We ran r²SCAN on silver selenide (Ag5Se3) (No. 2) and found that its magnetic moment is 0.0 μB per atom.

When AlBiTeCl4 (No. 82) is calculated with r2SCAN+rVV10, the magnetic moment is 0.0 μB per atom.

When ternary skutterudite Ge3Ir2S3 (R-3) is calculated with r²SCAN, the magnetic moment is 0.0 μB per atom.

When gallium tin tungsten fluoride (Ga7Sn8WF40) (No. 2) is calculated with r²SCAN (remark: the magnetic order is undecided), the magnetic moment is 0.1 μB per atom.

We ran r²SCAN on Li3Cd3Sn (R-3m) and found that its magnetic moment is 0.0 μB per atom.

We ran r2SCAN+rVV10 on zinc manganese sulfide (ZnMnS2) (No. 156) and found that its magnetic moment is 0.0 μB per atom.

When In15MnSb8P8 (No. 5) is calculated with r2SCANh, the magnetic moment is 0.1 μB per atom.

We ran r2SCAN+rVV10 on Mg5TeSe4 (No. 119) and found that its magnetic moment is 0.0 μB per atom.

We ran r²SCAN on yttrium aluminum chromium oxide (Y11Al20CrO48) (No. 22) (remark: the magnetic order is undecided) and found that its magnetic moment is 0.0 μB per atom.

We ran HSE on SmMoO4Cl (C2/m) (remark: 4f moments left out) and found that its magnetic moment is 0.0 μB per atom.

We ran r2SCAN+rVV10 on manganese zirconium sulfide (MnZr3S8) (No. 166) and found that its magnetic moment is 0.0 μB per atom.

We ran r²SCAN on the Mn-Rh-Al compound MnRhAl2 (No. 139) and found that its magnetic moment is 0.0 μB per atom.

When CaPd3Bi2 (C2/m) is calculated with r²SCAN, the magnetic moment is 0.0 μB per atom.

When thallium lead selenide (TlPb15Se16) (No. 229) is calculated with r2SCAN+rVV10, the magnetic moment is 0.0 μB per atom.

When GeRu3O8 (Immm) is calculated with GGA-PBEsol, the magnetic moment is 0.0 μB per atom.

When calcium palladium arsenide (CaPd5As2) (No. 71) is calculated with r²SCAN, the magnetic moment is 0.0 μB per atom.